First-principles data

Task: estimate the r2SCAN+rVV10//rev-vdW-DF2 result for the reaction CH3OH* → CH3* + OH* on Sc/Si-terminated ScSi(010) (axes c < a < b) (remark: the same calculation in rev-vdW-DF2 missed its lab check; the program warned about an electronic state).
Answer: reaction barrier measured from the adsorbed reactant 0.83 eV

Q: What does PBEsol ΔSCF on r2SCAN geometries give for an O atom (bonded to 1 Al at 1.84 Å and 2 Hf at 2.01 to 2.15 Å; bonded to the added Al; 4.4 Å into the amorphous HfO2 from the electrode's outer plane) at Al on N's site (2.6 Å into the amorphous HfO2 from the electrode's outer plane) in a stack of TiN(001)/a-HfO2/TiN(001) stack (remark: atoms' shifts narrowly missed their lab check; one small model of the interface; the stack has a lower, rebuilt form; includes a wider rearrangement of the stack; atoms move off their sites)?
A: The defect-induced shift in the O 1s binding energy of the same atom is 1.19 eV, the O 1s binding-energy shift excluding final-state screening, vs. the same atom with no defect is 0.98 eV and the O 1s ΔBE, final-state part (with defect minus without, same atom) is 0.21 eV.